{"formula": "Sr3Ge2Si2", "sg": "C2/m", "xc": "r2SCAN meta-GGA", "400–700 nm absorption cross section per volume of a sphere in water in the small-particle limit [μm²/μm³]": 14, "700–1350 nm absorption cross section per volume of a sphere in water in the small-particle limit [μm²/μm³]": 6.6}
{"formula": "Gd6FeBi2", "sg": "P-62m", "xc": "r2SCAN+rVV10", "400–700 nm absorption cross section per volume of a sphere in water in the small-particle limit [μm²/μm³]": 14, "700–1350 nm absorption cross section per volume of a sphere in water in the small-particle limit [μm²/μm³]": 6.0}
{"formula": "ordered IrSn0.75Si0.25", "sg": "Pm", "xc": "r2SCAN meta-GGA", "400–700 nm absorption cross section per volume of a sphere in water in the small-particle limit [μm²/μm³]": 16, "700–1350 nm absorption cross section per volume of a sphere in water in the small-particle limit [μm²/μm³]": 5.7}
{"formula": "Sc-Ni-Pd compound Sc5NiPd2", "sg": "Pbam", "xc": "r2SCAN meta-GGA", "400–700 nm absorption cross section per volume of a sphere in water in the small-particle limit [μm²/μm³]": 19, "700–1350 nm absorption cross section per volume of a sphere in water in the small-particle limit [μm²/μm³]": 6.1}
{"formula": "Ni-Cu-Sn compound NiCu4Sn", "sg": "Pmmn", "xc": "r2SCAN meta-GGA", "400–700 nm absorption cross section per volume of a sphere in water in the small-particle limit [μm²/μm³]": 21, "700–1350 nm absorption cross section per volume of a sphere in water in the small-particle limit [μm²/μm³]": 4.7}
{"formula": "ZnIn5", "sg": "C2/m", "xc": "r2SCAN meta-GGA", "400–700 nm absorption cross section per volume of a sphere in water in the small-particle limit [μm²/μm³]": 3.2, "700–1350 nm absorption cross section per volume of a sphere in water in the small-particle limit [μm²/μm³]": 0.99}
{"formula": "Pd", "sg": "R-3m", "xc": "r2SCAN meta-GGA", "400–700 nm absorption cross section per volume of a sphere in water in the small-particle limit [μm²/μm³]": 15, "700–1350 nm absorption cross section per volume of a sphere in water in the small-particle limit [μm²/μm³]": 3.2}
{"formula": "Y2Al3Ge2 (yttrium aluminum germanide)", "sg": "C2/m", "xc": "r2SCAN meta-GGA", "400–700 nm absorption cross section per volume of a sphere in water in the small-particle limit [μm²/μm³]": 11, "700–1350 nm absorption cross section per volume of a sphere in water in the small-particle limit [μm²/μm³]": 4.4}
{"formula": "Mg-Pt-Ag-Au compound Mg4Pt2AgAu", "sg": "R-3m", "xc": "r2SCAN meta-GGA", "400–700 nm absorption cross section per volume of a sphere in water in the small-particle limit [μm²/μm³]": 19, "700–1350 nm absorption cross section per volume of a sphere in water in the small-particle limit [μm²/μm³]": 2.4}
{"formula": "BaRhZnIn2", "sg": "P4/mmm", "xc": "r2SCAN meta-GGA", "400–700 nm absorption cross section per volume of a sphere in water in the small-particle limit [μm²/μm³]": 14, "700–1350 nm absorption cross section per volume of a sphere in water in the small-particle limit [μm²/μm³]": 4.5}
{"formula": "Nb2CP MAX phase", "xc": "r2SCAN meta-GGA", "400–700 nm absorption cross section per volume of a sphere in water in the small-particle limit [μm²/μm³]": 13, "700–1350 nm absorption cross section per volume of a sphere in water in the small-particle limit [μm²/μm³]": 5.3}
{"formula": "Fe3Sn2S2", "sg": "R-3m", "xc": "r2SCAN meta-GGA", "400–700 nm absorption cross section per volume of a sphere in water in the small-particle limit [μm²/μm³]": 15, "700–1350 nm absorption cross section per volume of a sphere in water in the small-particle limit [μm²/μm³]": 5.3}